First-principles data

With MACE-MPA-0 (machine-learned potential), we obtain for hexagonal RuIr [P-6m2, hexagonal] a volume of 14 Å³ per atom.
With PBEsol0, we obtain for trigonal Ga₄Al₂P₃As₃ [P3m1, trigonal] (fixed In₄Al₂P₃As₃ cell) a calculated band gap of 1.3 eV.
With SevenNet-0 (machine-learned potential), we obtain for tetragonal CaAl₂ZrO₆ [P4/mmm, tetragonal] (remark: without LO-TO splitting) a highest zone-center phonon frequency of 835 cm⁻¹.
Calculations on a 2D form of GeSb₂Te₄ with DFT (PBEsol) yield a mean in-plane Young's modulus of the sheet of 88.81 N/m.